mBEEF gives Ni7Rh3 (C2/m) a net spin moment of 0.83 μB per atom. HSE12 gives Br2ClTi (Ama2) a net spin moment of 0.06 μB per atom. vdW-DF-cx gives NbCoSe2 (P-4m2) (+3.6% biaxial strain in the (001) plane, other dimensions held) a net spin moment of 0.12 μB per atom. PBEsol gives FePd3Pt5 (Imm2) (ferromagnetic (110) planes stacked antiferromagnetically) a net spin moment of 0.00 μB per atom. mBEEF gives LaMnPtGe2 (I-4m2) (-2% biaxial strain in the (001) plane) a net spin moment of 0.00 μB per atom. r2SCAN gives Cu2MnRh5 (I4/mmm) (-0.8% isotropic strain within the (100) plane) a net spin moment of 0.32 μB per atom. HSE06 gives Fe7Ni (Pmmm) a net spin moment of 2.68 μB per atom. HSE06 predicts that Ni2GeO4 (nickel germanate) (Fd-3m) (P = 5 GPa) has a net spin moment of 0.57 μB per atom.